{"formula": "triclinic Cs2AgSbF11", "sg": "P1", "xc": "DFT (r2SCAN)", "remark": "the magnetic order is undecided", "maximum local moment m_max [μB]": 0.42, "magnetisation μ0M [T]": 0.04, "E(lowest non-FM order) − E(FM) [meV per magnetic atom]": 0.0}
{"formula": "rhombohedral TcBr3", "sg": "R-3", "xc": "r²SCAN+rVV10", "maximum local moment m_max [μB]": 1.54, "magnetisation μ0M [T]": 0.22, "E(lowest non-FM order) − E(FM) [meV per magnetic atom]": 1}
{"formula": "rhombohedral Y2MgRu3", "sg": "R-3m", "xc": "DFT (r2SCAN)", "maximum local moment m_max [μB]": 0.83, "magnetisation μ0M [T]": 0.21, "absolute DOS spin polarization at EF [%]": 4, "E(lowest non-FM order) − E(FM) [meV per magnetic atom]": 2}
{"formula": "LaNi13", "sg": "Fm-3c", "xc": "r²SCAN+rVV10", "remark": "the magnetic order is undecided", "maximum local moment m_max [μB]": 0.75, "magnetisation μ0M [T]": 0.58, "absolute DOS spin polarization at EF [%]": 76}
{"formula": "rhombohedral GdBiTe3", "sg": "R3m", "xc": "DFT (r2SCAN)", "maximum local moment m_max [μB]": 7.03, "magnetisation μ0M [T]": 0.00, "E(lowest non-FM order) − E(FM) [meV per magnetic atom]": -1}
{"formula": "MnO(OH)2", "sg": "Cc", "xc": "r²SCAN+U+rVV10", "maximum local moment m_max [μB]": 2.45, "magnetisation μ0M [T]": 0.00, "E(lowest non-FM order) − E(FM) [meV per magnetic atom]": -9}
{"formula": "tetragonal MnAlSi", "sg": "P4/nmm", "xc": "DFT (r2SCAN)", "maximum local moment m_max [μB]": 2.20, "magnetisation μ0M [T]": 0.60, "absolute DOS spin polarization at EF [%]": 25, "E(lowest non-FM order) − E(FM) [meV per magnetic atom]": 20}
{"formula": "monoclinic K4V5O14", "sg": "C2", "xc": "r²SCAN+rVV10", "remark": "the magnetic order is undecided", "maximum local moment m_max [μB]": 0.61, "magnetisation μ0M [T]": 0.03}
{"formula": "Fe3NiAs4", "sg": "P21/m", "xc": "DFT (r2SCAN)", "maximum local moment m_max [μB]": 1.71, "magnetisation μ0M [T]": 0.44}
{"formula": "tetragonal Li2AlMoO4", "sg": "P4122", "xc": "r²SCAN+U", "maximum local moment m_max [μB]": 1.66, "magnetisation μ0M [T]": 0.00, "E(lowest non-FM order) − E(FM) [meV per magnetic atom]": -232}
{"formula": "triclinic K2Ni3O6(O2)", "sg": "P-1", "xc": "r²SCAN+U", "maximum local moment m_max [μB]": 0.94, "magnetisation μ0M [T]": 0.00, "absolute DOS spin polarization at EF [%]": 100, "E(lowest non-FM order) − E(FM) [meV per magnetic atom]": 2}
{"formula": "rhombohedral Ca2CoNi3", "sg": "R-3m", "xc": "DFT (r2SCAN)", "maximum local moment m_max [μB]": 1.72, "magnetisation μ0M [T]": 0.27, "absolute DOS spin polarization at EF [%]": 36, "E(lowest non-FM order) − E(FM) [meV per magnetic atom]": 90}
{"formula": "BeFe2O4", "sg": "Pnma", "xc": "DFT (r2SCAN)", "maximum local moment m_max [μB]": 3.86, "magnetisation μ0M [T]": 0.00, "E(lowest non-FM order) − E(FM) [meV per magnetic atom]": -222}
{"formula": "rhombohedral Sr3MgCoO6", "sg": "R-3c", "xc": "r²SCAN+U", "remark": "the magnetic order is undecided", "maximum local moment m_max [μB]": 3.10, "magnetisation μ0M [T]": 0.40, "E(lowest non-FM order) − E(FM) [meV per magnetic atom]": 0.0}
{"formula": "hexagonal ordered Ba1.5Sr0.5TiReO6", "sg": "P63/mmc", "xc": "DFT (r2SCAN)", "maximum local moment m_max [μB]": 1.01, "magnetisation μ0M [T]": 0.00, "E(lowest non-FM order) − E(FM) [meV per magnetic atom]": -64}
{"formula": "Cs2AgAuF6", "sg": "P4/mmm", "xc": "r²SCAN+rVV10", "remark": "the magnetic order is undecided", "maximum local moment m_max [μB]": 0.46, "magnetisation μ0M [T]": 0.00, "absolute DOS spin polarization at EF [%]": 0.0, "E(lowest non-FM order) − E(FM) [meV per magnetic atom]": -1.3}
{"formula": "monoclinic MnPd2O6", "sg": "P2/m", "xc": "r²SCAN+U", "remark": "the magnetic order is undecided", "maximum local moment m_max [μB]": 2.75, "magnetisation μ0M [T]": 0.36, "E(lowest non-FM order) − E(FM) [meV per magnetic atom]": 0.0}
{"formula": "Li2MnCl4", "sg": "Cmmm", "xc": "r²SCAN+U+rVV10", "maximum local moment m_max [μB]": 4.48, "magnetisation μ0M [T]": 0.00, "E(lowest non-FM order) − E(FM) [meV per magnetic atom]": -1}
{"formula": "rhombohedral Zr2Mn3Ni", "sg": "R-3m", "xc": "DFT (r2SCAN)", "maximum local moment m_max [μB]": 3.22, "magnetisation μ0M [T]": 0.90, "absolute DOS spin polarization at EF [%]": 14, "E(lowest non-FM order) − E(FM) [meV per magnetic atom]": 24}
{"formula": "hexagonal Y3Mg3MnGe2", "sg": "P-62m", "xc": "DFT (PBE)", "maximum local moment m_max [μB]": 3.45, "magnetisation μ0M [T]": 0.18, "absolute DOS spin polarization at EF [%]": 51, "E(lowest non-FM order) − E(FM) [meV per magnetic atom]": 19}
{"formula": "monoclinic Sr2CuPdO4", "sg": "P21/m", "xc": "DFT (r2SCAN)", "maximum local moment m_max [μB]": 0.51, "magnetisation μ0M [T]": 0.00, "E(lowest non-FM order) − E(FM) [meV per magnetic atom]": -102}
{"formula": "orthorhombic Mn2TcO4", "sg": "Imma", "xc": "r²SCAN+U", "maximum local moment m_max [μB]": 4.15, "magnetisation μ0M [T]": 0.97, "E(lowest non-FM order) − E(FM) [meV per magnetic atom]": -123.9}
{"formula": "trigonal KTi3Cl6", "sg": "P-31m", "xc": "r²SCAN+rVV10", "maximum local moment m_max [μB]": 1.52, "magnetisation μ0M [T]": 0.00}
{"formula": "orthorhombic RbMnGa2O5", "sg": "Ama2", "xc": "r²SCAN+U", "maximum local moment m_max [μB]": 3.33, "magnetisation μ0M [T]": 0.00, "E(lowest non-FM order) − E(FM) [meV per magnetic atom]": -31}
{"formula": "Fe2Hf3Ta2O13", "sg": "C2/m", "xc": "DFT (PBE)", "maximum local moment m_max [μB]": 3.30, "magnetisation μ0M [T]": 0.00, "absolute DOS spin polarization at EF [%]": 0.0}
{"formula": "trigonal FePt2Al3", "sg": "P-3m1", "xc": "DFT (r2SCAN)", "maximum local moment m_max [μB]": 2.00, "magnetisation μ0M [T]": 0.00, "absolute DOS spin polarization at EF [%]": 0.0, "E(lowest non-FM order) − E(FM) [meV per magnetic atom]": -41}
{"formula": "hexagonal MnCN2", "sg": "P63/mmc", "xc": "DFT (r2SCAN)", "maximum local moment m_max [μB]": 4.17, "magnetisation μ0M [T]": 0.00, "E(lowest non-FM order) − E(FM) [meV per magnetic atom]": -110}
{"formula": "monoclinic ZnMn3CrS5", "sg": "C2", "xc": "DFT (r2SCAN)", "maximum local moment m_max [μB]": 4.13, "magnetisation μ0M [T]": 0.00, "E(lowest non-FM order) − E(FM) [meV per magnetic atom]": -148}
{"formula": "tetragonal RhIrPt", "sg": "I4mm", "xc": "DFT (r2SCAN)", "maximum local moment m_max [μB]": 0.89, "magnetisation μ0M [T]": 0.15, "absolute DOS spin polarization at EF [%]": 3, "E(lowest non-FM order) − E(FM) [meV per magnetic atom]": 6}
{"formula": "orthorhombic CaLu4CoO8", "sg": "Pmc21", "xc": "r²SCAN+U", "remark": "the magnetic order is undecided", "maximum local moment m_max [μB]": 2.55, "magnetisation μ0M [T]": 0.20, "E(lowest non-FM order) − E(FM) [meV per magnetic atom]": 0.0}
{"formula": "orthorhombic MnRu2S6", "sg": "Pnnm", "xc": "DFT (r2SCAN)", "maximum local moment m_max [μB]": 1.24, "magnetisation μ0M [T]": 0.00, "E(lowest non-FM order) − E(FM) [meV per magnetic atom]": -6.6}
{"formula": "Sr2Os2O7", "sg": "Imm2", "xc": "DFT (r2SCAN)", "maximum local moment m_max [μB]": 1.19, "magnetisation μ0M [T]": 0.00}